DFT results

formula & symmetry & case & theory & remark & result \\
\hline
monoclinic HfO2 & - & F-Ti pair (F_i–Ti_Hf), charge -2, spin 1/2, about C1 symmetry, nucleus: Ti with 7 O at 1.97 to 2.39 Å, part of the defect and with the most spin & DD-PBE0 on HSE06 geometries & - & net spin on the atom (in its Voronoi cell) 0.899 electrons \\
hafnon (HfSiO4) & - & Cu substituting for Hf, charge +1, spin 2, about C1 symmetry, nucleus: Cu with 5 O at 1.93 to 2.06 Å, part of the defect and with the most spin & PBEsol on HSE06 geometries & a lower, rearranged state exists & net spin on the atom (in its Voronoi cell) 0.942 electrons \\
alpha-Al2O3 & - & Ir substituting for Al, charge -3, spin 1/2, about C1 symmetry, nucleus: Ir with 3 O at 1.98 to 2.25 Å, part of the defect and with the most spin & PBEsol on HSE06 geometries & this charge is never the stable one & net spin on the atom (in its Voronoi cell) 0.637 electrons \\
4H-SiC & - & interstitial H atom paired with vanadium substituting for Si, 4H polytype, charge +1, spin 1/2, on the quasi-cubic site of Si, about C1 symmetry, nucleus: V with 1 H at 1.85 Å, 4 C at 1.89 to 2.19 Å and 3 Si at 2.55 to 2.62 Å, part of the defect and with the most spin & DD-PBE0 on HSE06 geometries & - & net spin on the atom (in its Voronoi cell) 0.899 electrons \\
rutile SnO2 & P42/mnm & Zn-F pair (Zn_Sn–F_O), charge 0, spin 1/2, about Cs symmetry, nucleus: Sn with 6 O at 2.01 to 2.08 Å, 4.71 Å from the atom with the most spin & r2SCAN on HSE06 geometries & - & net spin on the atom (in its Voronoi cell) -0.001 electrons \\
bixbyite In2O3 & - & Tc substituting for In, charge +3, spin 1/2, on the In site with 6 O at a mean 2.19 Å, about C2 symmetry, nucleus: In with 6 O at 2.10 to 2.39 Å, 3.92 Å from the atom with the most spin, mean of 2 alike & HSE06 & - & net spin on the atom (in its Voronoi cell) 0.001 electrons \\
2H-AlN & - & Ti-Be pair (Ti_Al–Be_Al), charge -1, spin 1/2, about Cs symmetry, nucleus: Al with 4 N at 1.85 to 1.90 Å, 3.22 Å from the atom with the most spin, mean of 2 alike & r2SCAN on HSE06 geometries & - & net spin on the atom (in its Voronoi cell) 0.005 electrons \\
wurtzite ZnO & P63mc & Ru on Zn's site, charge 0, spin 2, about Cs symmetry, nucleus: O with 4 Zn at 1.96 to 1.98 Å, 5.0 Å from the atom with the most spin, mean of 4 alike & r2SCAN on HSE06 geometries & - & net spin on the atom (in its Voronoi cell) 0.003 electrons \\
zinc-blende GaAs & - & H-Si pair (H_i–Si_Ga), charge +1, spin 1/2, about C3v symmetry, nucleus: Si with 1 H at 1.54 Å and 3 As at 2.36 Å, part of the defect, 3.4 Å from the atom with the most spin & PBEsol on HSE06 geometries & this charge is never the stable one & net spin on the atom (in its Voronoi cell) 0.124 electrons \\
rutile TiO2 & - & Ir substituting for Ti, charge 0, spin 1/2, about C2h symmetry, nucleus: Ir with 6 O at 1.96 to 2.02 Å, part of the defect and with the most spin & DD-PBE0 on HSE06 geometries & - & net spin on the atom (in its Voronoi cell) 0.619 electrons \\
monoclinic ZrO2 & P21/c & Rh on Zr's site, charge +1, spin 1, about C1 symmetry, nucleus: Zr with 7 O at 2.03 to 2.32 Å, 3.45 Å from the atom with the most spin & DD-PBE0 on HSE06 geometries & - & net spin on the atom (in its Voronoi cell) 0.001 electrons \\
cubic Y2O3 & - & H-Ca pair (H_i–Ca_Y), charge -1, spin 1/2, on the Y site with 6 O at a mean 2.28 Å, about C1 symmetry, nucleus: Y with 6 O at 2.24 to 2.33 Å and 1 H at 2.32 Å, 2.32 Å from the atom with the most spin & HSE06 & this charge is never the stable one & net spin on the atom (in its Voronoi cell) -0.005 electrons; net s spin on the atom (in its PAW sphere) -0.002 electrons; net p spin on the atom (in its PAW sphere) -0.004 electrons; net d spin on the atom (in its PAW sphere) -0.005 electrons; net f spin on the atom (in its PAW sphere) 0.004 electrons \\
ordered Hf0.5Zr0.5O2 & Pc & Y-Sr pair (Y_Hf–Sr_Hf), polar orthorhombic phase, Hf and Zr in alternate (001) planes, charge 0, spin 1/2, about C1 symmetry, nucleus: Hf with 7 O at 1.96 to 2.25 Å, 3.14 Å from the atom with the most spin & DD-PBE0 on HSE06 geometries & a lower, rearranged state exists & net spin on the atom (in its Voronoi cell) -0.004 electrons \\
zinc-blende Si0.5Ge0.5 & F-43m & vacancy-Sn pair (V_Si–Sn_Ge), an ordered alloy, charge +1, spin 1/2, about Cs symmetry, nucleus: Si with 4 Ge at 2.40 Å, 6.09 Å from the atom with the most spin, mean of 2 alike & HSE06 & sensitive to the k-mesh & net spin on the atom (in its Voronoi cell) 0.014 electrons; net s spin on the atom (in its PAW sphere) 0.001 electrons; net p spin on the atom (in its PAW sphere) 0.005 electrons; net d spin on the atom (in its PAW sphere) 0.001 electrons \\
zinc-blende InP & F-43m & Si-O pair (Si_In–O_P), charge +1, spin 1/2, about Cs symmetry, nucleus: In with 3 P at 2.54 to 2.56 Å, with the most spin, mean of 2 alike & DD-PBE0 on HSE06 geometries & this charge is never the stable one & net spin on the atom (in its Voronoi cell) 0.201 electrons \\
diamond-cubic Ge & - & H-vacancy pair (H_i–V_Ge), at the measured lattice, charge -2, spin 1/2, about Cs symmetry, nucleus: Ge with 4 Ge at 2.46 to 2.52 Å, 4.47 Å from the atom with the most spin, mean of 2 alike & DD-PBE0 on HSE06 geometries & probably depends on the cell's size; sensitive to the k-mesh & net spin on the atom (in its Voronoi cell) 0.013 electrons \\